First-principles data

Crystal	Space group	Case	Theory	Remark	Base-10 logarithm of the number of vacancies per host atom needed to bind half of the argon atoms at 100 °C	Base-10 logarithm of the number of vacancies per host atom needed to bind half of the argon atoms at 400 °C	Base-10 logarithm of the number of vacancies per host atom needed to bind half of the argon atoms at 800 °C
Ru2Al3	I4/mmm, #139	one Ar atom captured by the Ru monovacancy	r2SCAN	not checked against measurements; the small cell strains the interstitial, raising its energy	-68.2	-38.2	-24.4
TaC	Fm-3m, #225	one Ar atom captured by the Ta monovacancy	r²SCAN+rVV10 on rescaled r²SCAN geometries	not checked against measurements; the small cell strains the interstitial, raising its energy	-83.1	-45.5	-28.1
TiSi2	Cmcm	Ar trapped at a vacancy of Ti	RPBE on rescaled r²SCAN geometries	not checked against measurements; the lowest interstitial has a host atom off its site, which may take a high barrier to reach; the small cell strains the interstitial, raising its energy	-55.9	-30.9	-19.3